When ordered Mg0.5Zn0.5O (Cm) is calculated with MACE-MPA-0 (machine-learned potential), the lowest zone-center optical phonon frequency (negative if imaginary) is 107.0 cm^-1.
We ran SevenNet-0 (machine-learned potential) on Ag4HfSe2S2 (P-42_1m) and found that its lowest zone-center optical phonon frequency (negative if imaginary) is 11.95 cm^-1.
When beta-tin Si (under uniaxial strain of +4.5% in the [110] direction) is calculated with MACE-MPA-0 (machine-learned potential), the lowest zone-center optical phonon frequency (negative if imaginary) is 133.1 cm^-1.
We ran PBE on GaBP2 (R3m) and found that its lowest zone-center optical phonon frequency (negative if imaginary) is 127.7 cm^-1.
When a sheet of BN is calculated with PBE, the lowest zone-center optical phonon frequency (negative if imaginary) is 798.0 cm^-1.
We ran PBE on PbSi2C3 (Imm2) and found that its lowest zone-center optical phonon frequency (negative if imaginary) is 153.6 cm^-1.
When ScY6Li (P-6m2) is calculated with PBE, the lowest zone-center optical phonon frequency (negative if imaginary) is -26.00 cm^-1.
When Ru11Mo (Pmm2) is calculated with SevenNet-0 (machine-learned potential), the lowest zone-center optical phonon frequency (negative if imaginary) is -114.6 cm^-1.
We ran PET-MAD-S 1.6 (machine-learned potential) on ordered Cd0.5Hg0.5S (P3m1) (ε_biax = +0.8% in the (10-10) plane) and found that its lowest zone-center optical phonon frequency (negative if imaginary) is 30.08 cm^-1.
When Y5GaN6 (P-6m2) is calculated with r2SCAN, the lowest zone-center optical phonon frequency (negative if imaginary) is 76.73 cm^-1.
When Li2CoCl4 (Cmmm) is calculated with PBE, the lowest zone-center optical phonon frequency (negative if imaginary) is 98.08 cm^-1.
We ran MACE-MPA-0 (machine-learned potential) on Pb2GeS3 (P3m1) and found that its lowest zone-center optical phonon frequency (negative if imaginary) is -104.7 cm^-1.
As measured, LiCl (Fm-3m) has an electronic permittivity of 2.75. When LiCl (P6_3mc) is calculated with PBE, the lowest zone-center optical phonon frequency (negative if imaginary) is 74.15 cm^-1 and the average ε_∞ is 2.458.
We ran PET-OMat-S (machine-learned potential) on TlInTi2S6 (Pmm2) (remark: doubtful: it relaxed to a cell whose proportions differ from the given one's by over 8%) and found that its lowest zone-center optical phonon frequency (negative if imaginary) is 19.64 cm^-1.
We ran rev-vdW-DF2 on monoclinic InSe and found that its lowest zone-center optical phonon frequency (negative if imaginary) is 51.63 cm^-1.
When Pt2HgTe3 (P-3m1) is calculated with MACE-MPA-0 (machine-learned potential), the lowest zone-center optical phonon frequency (negative if imaginary) is 44.87 cm^-1.
We ran SevenNet-0 (machine-learned potential) on CdPtF6 (R-3m) and found that its lowest zone-center optical phonon frequency (negative if imaginary) is -28.33 cm^-1.
When In2PAs (P-4m2) (+1.5% biaxial strain in the (001) plane) is calculated with PBE, the lowest zone-center optical phonon frequency (negative if imaginary) is 58.85 cm^-1.
When rock-salt CsF (ε_biax = +1% in the (001) plane) is calculated with MACE-MPA-0 (machine-learned potential), the lowest zone-center optical phonon frequency (negative if imaginary) is 92.73 cm^-1.
When HfMnB (P-62m) is calculated with MACE-MPA-0 (machine-learned potential), the lowest zone-center optical phonon frequency (negative if imaginary) is 118.4 cm^-1.
When HfSnO4 (Cmmm) (at 5 GPa) is calculated with PBEsol, the lowest zone-center optical phonon frequency (negative if imaginary) is 97.92 cm^-1 and the average ε_∞ is 4.471.
When rock-salt TiN (ε_biax = +2% in the (110) plane) is calculated with GFN1-xTB (tight binding), the lowest zone-center optical phonon frequency (negative if imaginary) is 237.3 cm^-1.
We ran PBEsol on B3PAs2 (Imm2) (ε_biax = +1.6% in the (100) plane) and found that its lowest zone-center optical phonon frequency (negative if imaginary) is 179.6 cm^-1.
When Sc2InN3 (P-3m1) (ε_biax = -2% in the (10-10) plane) is calculated with PBEsol, the lowest zone-center optical phonon frequency (negative if imaginary) is 81.87 cm^-1, the average ε_∞ is 9.622 and the orientationally averaged refractive index in the long-wavelength limit is 3.102.
When Pb2TiVO6 (P4/mmm) is calculated with SevenNet-l3i5 (machine-learned potential), the lowest zone-center optical phonon frequency (negative if imaginary) is -189.8 cm^-1.
We ran r2SCAN on ordered Ge0.25Si0.75 (P3m1) (ε_biax = -3% in the (0001) plane) and found that its lowest zone-center optical phonon frequency (negative if imaginary) is 93.17 cm^-1.
When 1T-TiSe2 is calculated with LDA, the lowest zone-center optical phonon frequency (negative if imaginary) is 143.3 cm^-1.
When Mg2CdZnO4 (P4/mmm) (ε_biax = +1.5% in the (001) plane) is calculated with SevenNet-l3i5 (machine-learned potential), the lowest zone-center optical phonon frequency (negative if imaginary) is 81.34 cm^-1.
When a two-dimensional crystal of TiCl3 is calculated with PBE (remark: doubtful), the lowest zone-center optical phonon frequency (negative if imaginary) is -209.3 cm^-1.
We ran PET-OMat-S (machine-learned potential) on AuCu I (ε_biax = +1% in the (001) plane) (remark: doubtful: it relaxed to a cell whose proportions differ from the given one's by over 8%) and found that its lowest zone-center optical phonon frequency (negative if imaginary) is 151.5 cm^-1.
We ran PBE on MgLi3 (P6_3/mmc) and found that its lowest zone-center optical phonon frequency (negative if imaginary) is 65.79 cm^-1.
When Zr3S2Se4 (C2/m) is calculated with PBE+D3(BJ), the lowest zone-center optical phonon frequency (negative if imaginary) is 65.46 cm^-1.